Calculated properties

Q: What does rev-vdW-DF2//r²SCAN+rVV10 give for the reaction GeH4(g) → GeH3* + H* (dissociative adsorption; GeH3 goes to the Al adatom and H to the N rest atom) at an adatom and the nearest rest atom (bare Al and bare N) on clean AlN(000-1) 2x2, Al adatom model (A = 1.00 nm² per surface cell) (remark: not checked against measurements; other bonds change too; the product isn't quite the equation's)?
A: The E(product) − E(separated reactants) is -1.98 eV.

Task: estimate the HSE06 on r²SCAN+rVV10 geometries result for t-HfO₂ (P42/nmc) with 3.12% C on the anion sites and 3.12% compensating O vacancies (per O site) (no external stress, supercell composition Hf₃₂C₂O₆₀) (remark: not checked against measurements; the tetragonal cell is distorted, and is tetragonal only on average).
Answer: calculated Eg (counting any defect levels) 3.7 eV

Q: What does HSE give for the point defect Ca_Hf in monoclinic hafnium oxide (charge -1, spin 1/2, about C1 symmetry, nucleus: Ca with 7 O at 2.20 to 2.41 Å, part of the defect, 2.28 Å from the atom with the most spin) (remark: this charge is never the stable one; the isotropic part lacks core polarization)?
A: The smallest principal ⁴³Ca hyperfine interaction constant by absolute value is 1.51 MHz, the Ca-43 hyperfine principal value with the intermediate modulus is 2.30 MHz and the largest-magnitude principal value of the ⁴³Ca hyperfine tensor is 2.37 MHz.

Task: estimate the ωB97M-V/SMD//B3LYP-D4 with no outer waters result for aqueous [Ce(CH3O3S)(H2O)8]²⁺ (tricapped trigonal prismatic, doublet, ligand bound by 1 sulfuryl O; ligand, in any protonation state: methanesulfonate).
Answer: HOMO energy level (E_HOMO) -9.230 eV, lowest unoccupied MO energy (orbital may be spatially diffuse) 0.249 eV, Gibbs energy of solvation in a continuum solvent -985.2 kJ mol⁻¹ and electric dipole moment μ (centre-of-mass origin) 18.13 D

Task: estimate the r²SCAN+rVV10 on rescaled rev-vdW-DF2 geometries result for one Mo atom filling a single Ti vacancy 3.1 Å beneath the Si/Ti-terminated (210) facet of TiSi (lattice parameters b < c < a) (remark: the same calculation in rev-vdW-DF2 missed its lab check on pure metals).
Answer: E_f(Mo_Ti) with respect to solid Mo and Ti 0.87 eV and segregation energy relative to the equivalent site 5.1 Å below the surface (negative if this site is favored) -0.10 eV

Task: estimate the r²SCAN ΔSCF on r²SCAN+rVV10 geometries result for a surface O atom (bonded to H and 2 La, and to Ti of the adsorbate; 0.1 Å above the adsorbate-free surface's top heavy atom) beside the adsorbed product of the step O-Ti(NMe2)3* + H2O → O-Ti(NMe2)2(OH)* + HNMe2 (earlier: Ti(NMe2)4 binds at O-H and loses NMe2 as HNMe2) on hydroxylated hexagonal La2O3(0001), with 10.0 OH per nm² (coverage 0.83 per nm²) (remark: its lab check passed, but had no case like this; one of several forms of this termination; the surface is metastable, as it has a lower form; the substrate's O line converged slowly; the product may have lower forms).
Answer: O 1s XPS shift due to initial-state effects, measured from the substrate's own peak 1.37 eV

Task: estimate the rev-vdW-DF2 + harmonic transition-state theory result for outward diffusive transport of fluorine at the stepped (211)-oriented Ir surface (F adlayer at 5.5 at./nm² (4 at./cell), only the most weakly held atom starting below the surface, from its energetically preferred site within a depth of 2.15 Å to its preferred surface site) (remark: not checked against measurements; a host atom moved far off its site; metastable, as a structure with a displaced host atom lies lower; the saddle leads to a state with a displaced host atom).
Answer: lg(k/s⁻¹) at 200 °C 11.8, lg(k/s⁻¹) at 300 °C 11.9 and lg(k/s⁻¹) at 400 °C 12.1

Task: estimate the ωB97M-V without VV10//ωB97X-D3(BJ) result for gaseous VCl3(NEt2) (name: trichloro(diethylamido)vanadium).
Answer: net dipole moment 4.79 D

Task: estimate the BEEF-vdW on rev-vdW-DF2 geometries result for an ordered monolayer of the carboxylic acid C8H8O2 (R-COOH → RCOO* + H*, R = benzyl, H* on a surface anion) on bare (111) surface of Cu₂O (areal density 3.23 nm⁻², 1-molecule supercell) (remark: this kind of calculation missed its lab check; such changes were mostly too negative; a non-stoichiometric surface may be more stable; protons moved, so the layer isn't quite the equation's product; includes a rearrangement of the surface).
Answer: coating-induced vacuum level shift without band bending -1.05 eV

Q: What does PW6B95-D3(BJ)//ωB97X-D3(BJ) give for the product complex of the gas-phase abstraction Rh(Me-amd)(CO)2 + O → Rh(CH3NC(CH3)NCH2)(CO)2 + OH (triplet; Me-amd: N,N'-dimethylacetamidinate) (remark: not checked against measurements)?
A: The ΔH(298 K) relative to separated reactants is -180.9 kJ mol⁻¹.

Q: What does r²SCAN give for the point defect Iᵢ in palladium (Fm-3m, No. 225) (at 1 bar I2, assuming no compound formation) (remark: not checked against measurements; run without spin, though r2SCAN would give the crystal moments; the small cell strains the interstitial, raising its energy)?
A: The base-10 logarithm of the solid solubility of iodine at 100 °C in atoms per matrix atom is -61.1, the base-10 logarithm of the solid solubility of iodine at 400 °C in atoms per matrix atom is -35.7 and the base-10 logarithm of the solid solubility of iodine at 800 °C in atoms per matrix atom is -23.9.

Q: What does RPBE//rev-vdW-DF2 give for the reaction CH3CH(CH3)OH* → CH3CH(CH2)OH* + H* on Rh(111) precovered with 1.9 (MeCp) per nm² (1.57 nm² cell) (remark: the reactant is unbound in this method, so this means little)?
A: The activation barrier relative to the adsorbed reactant is 1.24 eV.

Q: What does optB86b-vdW on r²SCAN geometries give for the point defect Pt_Nb in niobium trialuminide (I4/mmm, No. 139) (chemical potentials bounded by the elemental phases or spontaneous vacancy formation, competing compounds not considered) (remark: not checked against measurements)?
A: The heat of solution of bulk platinum at the Nb-rich limit is 0.35 eV and the heat of solution of bulk platinum at the Al-rich limit is -1.33 eV.

Task: estimate the HSE06 ΔSCF on r²SCAN geometries result for S_C-S_C in carbon (Fd-3m, No. 227) (charge +2, atom: S with 3 C at 1.66 Å and 1 S at 2.22 Å, part of the defect) (remark: such values missed their lab check, which had only other elements; one k-point can split like atoms by about 0.3 eV).
Answer: S 2p core-level shift with respect to S_C in the +2 charge state -3.49 eV

Q: What does GGA-PBEsol give for AlN in the flat-layer P6_3/mmc-type hexagonal structure (planarity imposed), with Mg on 16.7% and Hf on 16.7% of cation sites (in-plane cell vectors of the wurtzite phase's (0001) plane scaled by -3% biaxial strain, one special quasi-random Al₃₂Mg₈Hf₈N₄₈ cell) (remark: not checked against measurements)?
A: The lattice parameter a is 3.146 Å and the lattice constant c is 4.671 Å.

Q: What does r²SCAN+rVV10 give for initially bare rutile GeO2(110), after replacing 5.6 O per nm² by 2 Br each (1.07 nm² cell) (remark: a rebuilt layer, which a real surface needn't reach; sensitive to the slab's thickness)?
A: The mean Bader charge on the unmodified surface, lifted Ge bonded to 3 added Br is 2.54 e, the mean q_Bader(Ge) after modification, lifted surface Ge bonded to 3 added Br atoms is 1.82 e, the mean interatomic distance r(Ge–O) in the unmodified structure for back bonds that remain intact when surface Ge binds 3 added Br and is lifted is 1.866 Å and the mean interatomic distance r(Ge–O) in the modified structure for intact back bonds of outward-displaced surface Ge coordinated by 3 added Br is 1.756 Å.

Q: What does r²SCAN give for a Ga atom (bonded to 5 O; 2.81 Å from the defect) at interstitial H (charge -1; as a hydroxyl; nearest metals Ga at 2.4 Å, Ga at 2.5 Å, Ga at 2.7 Å, Ga at 2.7 Å and Ga at 2.8 Å) in non-crystalline Ga₂O₃ (remark: not checked against measurements; a learned potential made the glass; metals trap two of the electrons; without the cell's charged background, about 0.2 eV higher per unit of positive charge; with the core hole its sign may differ)?
A: The ΔEB(Ga 1s, initial state) with respect to the pristine-film Ga average is -0.05 eV and the initial-state Ga 1s core-level binding energy shift relative to the same atom in the defect-free structure is 0.07 eV.

Q: What does r²SCAN give for a Ga atom (bonded to 4 O; 3.59 Å from the defect) at interstitial H (charge -1; as a hydroxyl; nearest metals Ga at 2.3 Å, Zn at 2.5 Å, Zn at 3.0 Å, In at 3.2 Å and Zn at 3.4 Å) in non-crystalline In–Ga–Zn oxide with [In]:[Ga]:[Zn] = 1:3:2 (remark: such values missed their lab check; a learned potential made the glass; metals trap two of the electrons, and in HSE06 such forms are almost never as stable as charge +1)?
A: The gallium-71 quadrupolar coupling C_Q is -17.2 MHz and the asymmetry parameter η of the electric field gradient tensor is 0.63.

Task: estimate the HSE06 on r²SCAN geometries result for W-doped Zn₂SnO₄ (P₄₁₂₂), 12.5% W_Zn, 3.1×10²¹ cm⁻³ (neutral dopant in a periodic supercell, site coordinated by 6 O, undoped r2SCAN lattice parameters, site symmetry 2, without SOC) (remark: not checked against measurements; the valence band edge is ill-defined).
Answer: calculated mean height above the valence band edge of the majority-spin impurity band in the forbidden gap 2.64 eV, calculated energy of the in-gap impurity band bottom in the majority-spin channel with respect to the valence band edge 2.37 eV, calculated height of the majority-spin in-gap dopant band top above the VB edge 2.79 eV, in-gap impurity band filling (majority spin) 100 %, W-projected weight of the in-gap impurity band (majority spin) 78 % and fraction of the majority-spin in-gap impurity band localized on the nearest neighbors of W 11 %

Q: What does r²SCAN give for Zn2SnO4 (P4122) with Sb on 3.12% of the Zn sites (7.7×10²⁰ cm⁻³) (periodic array of neutral dopants, site beside 4 O, at the undoped r2SCAN lattice, site symmetry 2, no spin-orbit coupling) (remark: the same calculation in HSE06 missed its lab check; the Fermi level is uncertain)?
A: The εF − εv is 3.076 eV and the increase in the optical absorption threshold energy is 1.066 eV.

Task: estimate the ωB97M-V/SMD//B3LYP-D4 result for Si-Si bond cleavage in SiH(NH₂)₂-SiH₃ by HF in aqueous solution (Si-rich SiN_x cluster model) (3 additional explicit water molecules, 1 M etchant, associative mechanism) (remark: this method missed its lab check; the change with temperature is unreliable; probably overstates the barrier, as another protonated group would leave first).
Answer: Gibbs free energy barrier at 80 °C (largest rise from the reactants or any preceding minimum) 62.1 kJ mol⁻¹ and log10(k_Eyring/s⁻¹) per bond at 80 °C with 1 mol/L etchant 3.7

Task: estimate the r²SCAN on HSE06 geometries result for Al_Zr-Fᵢ in monoclinic zirconia (P2₁/c, No. 14) (charge -1, spin 1/2, about C1 symmetry, nucleus: Zr with 7 O at 2.09 to 2.29 Å and 1 F at 2.15 Å, 2.21 Å from the atom with the most spin) (remark: this charge is never the stable one; the isotropic part lacks core polarization; in a test radical the isotropic part was over 25% off the all-electron value).
Answer: anisotropic component (A∥ − A_iso)/2 of the ⁹¹Zr hyperfine tensor 0.74 MHz

Q: What does r²SCAN give for t-HfO₂:Ag (P42/nmc) with 6.25% Ag on the cation sublattice and 4.69% charge-compensating V_O on the O sublattice (0 GPa, Hf₃₀Ag₂O₆₁ quasirandom supercell, single configuration) (remark: not checked against measurements; the tetragonal cell is distorted, and is tetragonal only on average)?
A: The pseudocubic short-axis length is 5.098 Å, the pseudocubic lattice parameter bpc, with apc ≤ bpc ≤ cpc is 5.100 Å and the longest pseudocubic axis is 5.143 Å.

Task: estimate the r²SCAN+rVV10 result for the reaction AsHC(CH3)3* → AsH* + H* + CH2C(CH3)2(g) (β-hydride elimination; the group's β H atom goes to a surface Sb atom that is three or more bonds from its site) at two bonded surface atoms (Ga-AsHC(CH3)3 and Sb-H) on otherwise clean GaSb(110) (1.58 nm² cell).
Answer: change in the reaction energy on including ZPE, with the products fully separated -0.20 eV